Simulation summary

At the Stillinger-Weber (force field) level, Cd4HgTe5 (space group Cm) shows a lowest zone-centre optic mode frequency (negative when imaginary) of 47.25 cm^-1.

According to PBEsol, Cl2IK3 (space group P-3m1) has a lowest zone-centre optic mode frequency (negative when imaginary) of 55.01 cm^-1.